Q: What does DFT (r2SCAN) give for Ge1 La1 Rh1 in P21/c?
A: The imaginary dielectric function ε2 (interband only) at 0.5 eV is 35, the imaginary dielectric function ε2 (interband only) at 0.75 eV is 27, the imaginary dielectric function ε2 (interband only) at 1 eV is 28, the imaginary dielectric function ε2 (interband only) at 1.25 eV is 25, the imaginary dielectric function ε2 (interband only) at 1.5 eV is 22 and the imaginary dielectric function ε2 (interband only) at 2 eV is 23.

Q: What does DFT (r2SCAN) give for Cu2 Ru1 Zn5 in I4/mmm?
A: The imaginary dielectric function ε2 (interband only) at 3 eV is 16 and the imaginary dielectric function ε2 (interband only) at 5 eV is 10.

Task: estimate the DFT (r2SCAN) result for Ni1 Sn1 Tm1 in Pnma.
Answer: imaginary dielectric function ε2 (interband only) at 3 eV 12 and imaginary dielectric function ε2 (interband only) at 5 eV 8.8

Task: estimate the DFT (r2SCAN) result for Au4 Ba2 Ca1 Sn3 in P-4m2.
Answer: imaginary dielectric function ε2 (interband only) at 0.5 eV 50, imaginary dielectric function ε2 (interband only) at 0.75 eV 40, imaginary dielectric function ε2 (interband only) at 1 eV 24, imaginary dielectric function ε2 (interband only) at 1.25 eV 20, imaginary dielectric function ε2 (interband only) at 1.5 eV 14 and imaginary dielectric function ε2 (interband only) at 2 eV 19

Task: estimate the DFT (r2SCAN) result for Cu1 Ga1 Se3 Ti1 in Cmcm.
Answer: imaginary dielectric function ε2 (interband only) at 0.5 eV 14, imaginary dielectric function ε2 (interband only) at 0.75 eV 13, imaginary dielectric function ε2 (interband only) at 1 eV 12, imaginary dielectric function ε2 (interband only) at 1.25 eV 19, imaginary dielectric function ε2 (interband only) at 1.5 eV 18 and imaginary dielectric function ε2 (interband only) at 2 eV 14

Task: estimate the DFT (r2SCAN) result for Ag4 In1 La5 in P4/mmm.
Answer: imaginary dielectric function ε2 (interband only) at 3 eV 8.0 and imaginary dielectric function ε2 (interband only) at 5 eV 4.9

Task: estimate the DFT (r2SCAN) result for Ge1 Li1 Tb1 in P-62m.
Answer: imaginary dielectric function ε2 (interband only) at 3 eV 14 and imaginary dielectric function ε2 (interband only) at 5 eV 6.0

Q: What does DFT (r2SCAN) give for Ag1 Pd1 Si2 Sr1 in I-4m2?
A: The imaginary dielectric function ε2 (interband only) at 0.5 eV is 39, the imaginary dielectric function ε2 (interband only) at 0.75 eV is 27, the imaginary dielectric function ε2 (interband only) at 1 eV is 17, the imaginary dielectric function ε2 (interband only) at 1.25 eV is 15, the imaginary dielectric function ε2 (interband only) at 1.5 eV is 13 and the imaginary dielectric function ε2 (interband only) at 2 eV is 9.1.

Task: estimate the DFT (r2SCAN) result for Al6 Zn1 in Cmcm.
Answer: imaginary dielectric function ε2 (interband only) at 3 eV 6.0 and imaginary dielectric function ε2 (interband only) at 5 eV 1.3

Q: What does DFT (r2SCAN) give for Ag1 Pd4 Pt4 in I4/mmm?
A: The imaginary dielectric function ε2 (interband only) at 3 eV is 10 and the imaginary dielectric function ε2 (interband only) at 5 eV is 4.4.

Q: What does DFT (r2SCAN) give for Ga3 In1 La2 Zn4 in P-4m2?
A: The imaginary dielectric function ε2 (interband only) at 0.5 eV is 38, the imaginary dielectric function ε2 (interband only) at 0.75 eV is 32, the imaginary dielectric function ε2 (interband only) at 1 eV is 30, the imaginary dielectric function ε2 (interband only) at 1.25 eV is 27, the imaginary dielectric function ε2 (interband only) at 1.5 eV is 23 and the imaginary dielectric function ε2 (interband only) at 2 eV is 25.

Task: estimate the DFT (r2SCAN) result for Ba3 Ca1 Zn4 in P4/mmm.
Answer: imaginary dielectric function ε2 (interband only) at 0.5 eV 66, imaginary dielectric function ε2 (interband only) at 0.75 eV 40, imaginary dielectric function ε2 (interband only) at 1 eV 25, imaginary dielectric function ε2 (interband only) at 1.25 eV 16, imaginary dielectric function ε2 (interband only) at 1.5 eV 11 and imaginary dielectric function ε2 (interband only) at 2 eV 11

Task: estimate the DFT (r2SCAN) result for Ir1 Ni4 Zr1 in F-43m.
Answer: imaginary dielectric function ε2 (interband only) at 3 eV 17 and imaginary dielectric function ε2 (interband only) at 5 eV 9.1

Q: What does DFT (r2SCAN) give for Ru1 Sb1 Y1 in Pnma?
A: The imaginary dielectric function ε2 (interband only) at 3 eV is 12 and the imaginary dielectric function ε2 (interband only) at 5 eV is 9.5.

Q: What does DFT (r2SCAN) give for Al1 Mo14 W1 in P4/mmm?
A: The imaginary dielectric function ε2 (interband only) at 0.5 eV is 90, the imaginary dielectric function ε2 (interband only) at 0.75 eV is 59, the imaginary dielectric function ε2 (interband only) at 1 eV is 86, the imaginary dielectric function ε2 (interband only) at 1.25 eV is 46, the imaginary dielectric function ε2 (interband only) at 1.5 eV is 33 and the imaginary dielectric function ε2 (interband only) at 2 eV is 30.

Task: estimate the DFT (r2SCAN) result for Mg5 Zn6 in Cmmm.
Answer: imaginary dielectric function ε2 (interband only) at 3 eV 7.7 and imaginary dielectric function ε2 (interband only) at 5 eV 1.6